Simulation summary

## interstitial O at the asymmetric 61.9° grain boundary (1 -5 5)/(-7 -1 1) (Σ17) in bcc Mo, site ranked 19 of 60 from the most stable by a learned potential, 0.71 solute atoms per nm²
PBEsol + Landauer transport results
remark: the same calculation in r2SCAN missed its lab check on pure metals' clean boundaries
specific resistance added to the clean boundary's: -0.012 fΩ m²
specific resistance: 0.887 fΩ m²
mean electron reflection probability (incident from the (1 -5 5) grain): 51.2 %
mean electron reflection probability (incident from the (-7 -1 1) grain): 53.6 %
Landauer conductance per area: 0.5915 ×10¹⁵ S/m²

## S at the Σ19 (331)[1-10] symmetric tilt grain boundary in fcc Cu, interstitial, 3.59 solute atoms per nm²
PBEsol + Landauer transport results
remark: the same calculation in r2SCAN missed its lab check on pure metals' clean boundaries; the solute changed the boundary's structure; may not be converged
specific resistance added to the clean boundary's: 0.172 fΩ m²
specific resistance: 0.424 fΩ m²
mean electron reflection probability: 32.9 %
Landauer conductance per area: 0.7766 ×10¹⁵ S/m²

## interstitial oxygen at an asymmetric 22° grain boundary in hexagonal close-packed ruthenium, boundary planes (10 -9 -1 7)/(5 -11 6 7), site ranked 11 of 136 by stability with a machine-learned interatomic potential (1 = most stable), 0.84 solute atoms/nm²
r2SCAN + Landauer transport results
remark: this method missed its lab check on pure metals' clean boundaries; the solute changed the boundary's structure
specific resistance added to the clean boundary's: 0.009 fΩ m²
specific resistance: 0.671 fΩ m²
mean electron reflection probability (incident from the (10 -9 -1 7) grain): 51.0 %
mean electron reflection probability (incident from the (5 -11 6 7) grain): 52.2 %
Landauer conductance per area: 0.7689 ×10¹⁵ S/m²

## Al solutes at the symmetric Σ11 (113)[1-10] tilt boundary in fcc Ir, solute in place of Ir, solute density per area 8.16 nm⁻²
PBEsol with spin–orbit coupling + Landauer transport results
remark: the same calculation in r2SCAN missed its lab check on pure metals' clean boundaries; may not be converged
specific resistance added to the clean boundary's: 0.517 fΩ m²
specific resistance: 0.846 fΩ m²
mean electron reflection probability: 62.1 %
Landauer conductance per area: 0.7345 ×10¹⁵ S/m²

## interstitial N at the Σ3 (112)[1-10] symmetric tilt grain boundary in CsCl-type RuAl, 1.15 solute atoms per nm²
LAK + Landauer transport results
remark: the same calculation in r2SCAN missed its lab check on pure metals' clean boundaries
specific resistance added to the clean boundary's: 0.101 fΩ m²
specific resistance: 0.799 fΩ m²
mean electron reflection probability: 52.1 %
Landauer conductance per area: 0.6527 ×10¹⁵ S/m²